Simulation summary

compound & case & method & remark & result \\
\hline
amorphous In-Ga-Zn oxide (In:Ga:Zn = 2:1:1) & In atom (bonded to 5 O at 2.03 to 2.39 Å), defect-free, quenched sample 6 & HSE06 on r2SCAN geometries & such values missed their lab check, which had only other elements; a learned potential made the glass & quadrupole coupling constant C_Q of ¹¹⁵In 190 MHz \\
gaseous Rh(C2H4)2(acac) & 10 Pa in 100 Pa of N2, acac: acetylacetonate & unimolecular rate theory on r2SCAN-D4//PBE0-D3(BJ) & the same calculation in ωB97M-V missed its lab check on main-group rates & upper-limit log10 k$_{tot}$ (k$_{tot}$ in s⁻¹), single-step unimolecular dissociation, all channels, 100 °C -7.2; upper-limit log10 k$_{tot}$ (k$_{tot}$ in s⁻¹), single-step unimolecular dissociation, all channels, 200 °C -1.6; upper-limit log10 k$_{tot}$ (k$_{tot}$ in s⁻¹), single-step unimolecular dissociation, all channels, 300 °C 2.0; upper-limit log10 k$_{tot}$ (k$_{tot}$ in s⁻¹), single-step unimolecular dissociation, all channels, 400 °C 4.5; temperature for an upper-limit total one-step unimolecular decomposition rate of 0.01 s⁻¹ 190 °C \\
L10 VRh & r2SCAN structure & DFT-PBEsol & the lattice has imaginary phonons at 295 K in one or more functionals & ballistic conductance per unit area across the (001) plane 1.25 ×10¹⁵ S/m²; ballistic conductance per unit area across the (100) plane 1.38 ×10¹⁵ S/m²; ballistic conductance per unit area across the (110) plane 1.54 ×10¹⁵ S/m²; ballistic conductance per unit area across the (101) plane 1.46 ×10¹⁵ S/m²; ballistic conductance per unit area across the (111) plane 1.54 ×10¹⁵ S/m² \\
gaseous Mo(NtBu)2Me2 & name: bis(tert-butylimido)dimethylmolybdenum & binary-encounter-Bethe (BEB) theory on Hartree-Fock orbitals with an ωB97M-V threshold & not checked against measurements; Hartree-Fock's electronic state may differ from DFT's & electron collisional ionisation rate coefficient in a Maxwellian plasma with kT_e = 2 eV 7.6e-16 m³/s; electron collisional ionisation rate coefficient in a Maxwellian plasma with kT_e = 3 eV 6.1e-15 m³/s; electron collisional ionisation rate coefficient in a Maxwellian plasma with kT_e = 5 eV 4.2e-14 m³/s; electron collisional ionisation rate coefficient in a Maxwellian plasma with kT_e = 10 eV 2.3e-13 m³/s \\